DFT results

Calculations on the reaction Hf(NMe2)4 → C8H23HfN4* + H* (by C-H scission; Hf(NMe2)4 = tetrakis(dimethylamido)hafnium) at a full inhibitor layer of butylphosphonic acid (bound by BuPO3H2 → PC4H10O3* + H*; 3.8 per nm²) on bare C54-TiSi2(001) (1.57 nm² cell) with r2SCAN+rVV10 (remark: not checked against measurements; an unconfirmed saddle; the slab has a lower form) yield an E_TS − E(separated reactants) of 0.62 eV, a barrier height measured from the adsorbed state of 1.47 eV and a ΔE‡ shift of the TS level by the inhibitor (inhibited − uninhibited, best site on each) of 3.08 eV.

With rev-vdW-DF2//r2SCAN+rVV10, we obtain for tetrakis(dimethylamido)hafnium adsorbed on a full inhibitor layer of thiophene (bound by thiophene → C4H4S*; 2.5 per nm²) on bare Ru(0001) (1.57 nm² cell) (remark: not checked against measurements) an E_ads of the molecule (negative = bound) of -0.80 eV.

With r2SCAN with semicore states, we obtain for a Ga atom (bonded to 4 O at 1.85 to 1.90 Å) (the lower in coupling of 2 such) in amorphous mixed oxide of indium, gallium and zinc in the atomic proportions 2:2:1 (defect-free, melt-quenched sample 7) (remark: such values missed their lab check; a learned potential made the glass) a nuclear quadrupole coupling constant C_Q of ⁷¹Ga of 11.9 MHz.

Calculations on an O atom (neighbours Ga at 1.82 Å (which has 4 O), Ga at 1.84 Å (3 O), Zn at 2.03 Å (4 O); 3.14 Å from the defect) at an O vacancy holding one H (charge 0; as H on metal; the missing O was bonded to 3 Ga; nearest metals Ga at 1.6 Å, Ga at 1.9 Å, Ga at 2.1 Å, Ga at 3.6 Å and Ga at 3.6 Å) in amorphous Ga-Zn mixed oxide with a molar Ga-to-Zn ratio of 2:1 with LAK on r2SCAN geometries (remark: a learned potential made the glass; this form is never the stable one in HSE06) yield a s-like net spin within the atom's PAW radius of 0.003 electrons and a n_p↑ − n_p↓ within the atomic PAW sphere of 0.049 electrons.